DFT results

When a pair made of an Al-site vacancy and a N dopant on an O site in theta-aluminium oxide (charge +3, at a 3-fold site of O, Cs symmetry, local vibrational mode: the 2nd highest of 2) is calculated with DFT-r2SCAN (remark: its lab check passed, but had no case like this), the isotope shift of the harmonic wavenumber (¹⁵N in place of ¹⁴N at the defect's N) is -21.4 cm-1. When a Pca2_1 ZrO2 (100) slab in vacuum (4 cation layers) (bulk polarization along c, pristine surfaces) is calculated with HSE06 on r2SCAN+rVV10 geometries (remark: this method missed its lab check; it may have no barrier to the lower form; only metastable; the k-mesh can miss a band edge), the ionisation energy (from the bulk band edge, face with the higher vacuum level) is 8.84 eV and the ionisation energy (from the bulk band edge, face with the lower vacuum level) is 8.46 eV. We ran DFT-HSE06 on Pb on Si's site in 4H-SiC [P63mc] (on the 2b site with 4 C neighbours at a mean 1.89 Å, with the pure elements as reservoirs) (remark: not checked against measurements) and found that its formation energy with Fermi level in mid gap is 4.91 eV, its most stable charge with Fermi level in mid gap is 0.00 e and its formation energy with Fermi level at valence band top (charge 0) is 4.91 eV. When AlCl3 on the bare Si(111) (2×2) adatom–rest-atom surface (molecular adsorption, coverage 0.65 nm⁻²) is calculated with ωB97M-V//r2SCAN+rVV10 (remark: the same calculation in r2SCAN+rVV10 missed its lab check), the adsorption energy (against half a free Al2Cl6 molecule) is -1.41 eV. We ran ωB97M-V/SMD//B3LYP-D4 with 12 explicit outer waters plus a DLPNO-CCSD(T) correction found without them on the aqueous-phase ligand exchange equilibrium [Au(H2O)4]³⁺ + C3H4N2 ⇄ [Au(C3H4N2)(H2O)3]³⁺ + H2O (ligand, in any protonation state: imidazole) (remark: the same calculation in ωB97M-V/SMD missed its lab check; the method's mean absolute error on like measurements is 2.3 log units) and found that its log10 of the binding constant at 25 °C is 14.6. We ran r2SCAN+rVV10 on the etch step (*C)3CH + H2O(g) → (*C)3C(OH) + H2(g) (H2O replacing H) on diamond(111), with one H on each top C atom (periodic surface cell, 0.88 nm² in area) and found that its zero-point correction to the activation barrier (from the adsorbed state) is -0.30 eV, its zero-point correction to the transition-state energy (relative to the separated reactants) is -0.27 eV, its zero-point correction to the adsorption energy before reaction is 0.02 eV and its zero-point correction to the reaction energy (from the separated reactants to the separated products) is -0.22 eV. When Cu on Zn's site next to a vacancy of O in wurtzite ZnO [P63mc] (charge +2, spin 1/2, about Cs symmetry, nucleus: Zn with 4 O at 1.95 to 2.01 Å, 3.15 Å from the atom with the most spin, mean of 2 alike) is calculated with DFT-HSE06 (remark: the isotropic part lacks core polarization), the isotropic ⁶⁷Zn hyperfine coupling a is 0.65 MHz and the axial ⁶⁷Zn hyperfine coupling b (A∥ = a + 2b) is 0.70 MHz. When a pair made of a P dopant on a Si site and an As dopant on a Si site in alpha-quartz silicon(IV) oxide (charge -1, spin 1/2, about C1 symmetry, nucleus: O with 1 Si at 1.58 Å and 1 As at 2.07 Å, 2.07 Å from the atom with the most spin) is calculated with DFT-HSE06 (remark: this charge is never the stable one), the isotropic ¹⁷O hyperfine coupling a is -1.05 MHz, the axial ¹⁷O hyperfine coupling b (A∥ = a + 2b) is -9.41 MHz, the net spin on the atom (in its Voronoi cell) is 0.054 electrons and the net p spin on the atom (in its PAW sphere) is 0.037 electrons. When Pt in an interstitial position in Ti2N (dititanium nitride) [P4_2/mnm] is calculated with DFT-r2SCAN, the magnetic moment of Pt is 0.0 μB, the relaxation volume is 16.7 Å³, the shortest Pt-Ti distance is 2.33 Å and the shortest Pt-N distance is 2.69 Å. We ran DFT-r2SCAN on a Ga atom (bonded to 4 O; 3.85 Å from the defect) at an O vacancy (charge 0; the missing O was bonded to 2 Ga and 1 Zn; nearest metals Ga at 1.6 Å, Ga at 1.7 Å, Zn at 2.6 Å, Ga at 3.3 Å and Zn at 3.5 Å) in amorphous InGaZnO4 of low density (5.24 g/cm³) (remark: not checked against measurements; a learned potential made the glass; with the core hole its sign may differ) and found that its initial-state Ga 1s binding-energy shift (relative to its element's mean in the defect-free film) is 0.07 eV and its initial-state Ga 1s binding-energy shift (relative to the same atom without the defect) is 0.18 eV. When the bond-breaking step that turns adsorbed CH3N into adsorbed CH2N plus hydrogen adatom on Al/Ir-terminated IrAl(110) is calculated with harmonic transition-state theory on optB88-vdW//rev-vdW-DF2 (remark: the same calculation in rev-vdW-DF2 missed its lab check on barriers), the log10 of the forward rate constant in s⁻¹ (200 °C) is 4.6, the log10 of the forward rate constant in s⁻¹ (300 °C) is 6.0, the log10 of the forward rate constant in s⁻¹ (400 °C) is 7.0 and the log10 of the backward rate constant in s⁻¹ (300 °C, per site at unit coverages) is 3.2. When oxygen adatom on a clean nickel (111) surface (adsorbate density 1.20 nm^-2) is calculated with vdW-DF2, the shortest bond from adsorbate O to surface Ni is 1.86 Å. We ran r2SCAN-D4//ωB97X-D3(BJ) on the gas-phase dissociative electron attachment e⁻ + Hf(NH2)(NMe2) → Hf(NMe2) + NH2⁻ (remark: not checked against measurements) and found that its thermochemical threshold energy at 0 K is 3.64 eV. When HF adsorbed on β-Si3N4(0001) with 6.0 Si-H and 6.0 NH per nm² (coverage 0.67 per nm², intact) is calculated with RPA+rSE@PBEsol//r2SCAN+rVV10 (remark: not checked against measurements), the adsorption energy (negative if bound) is -0.48 eV. We ran HSE06 (partly with r2SCAN force constants) + T-matrix and Boltzmann transport on a Mg dopant on a Ga site in monoclinic gallia (q = -1 defects on Ga(oct) sites at 1E20/cm³, excl. free-carrier scattering) (remark: the same calculation in r2SCAN missed its lab check on dopants that give free carriers; the defect's scattering is probably a little low; the longest shear waves are probably too slow) and found that its mean phonon-defect scattering rate (1 THz) is 0.055 ns⁻¹. When interstitial C at the asymmetric 33.6° grain boundary (-2 -13 5)/(-3 -3 2) (Σ33) in bcc Mo (site ranked 2 of 76 from the most stable by a learned potential, 0.72 solute atoms per nm²) is calculated with DFT-r2SCAN (remark: not checked against measurements), the segregation energy from its most stable site in bulk Mo (negative if bound) is -2.16 eV.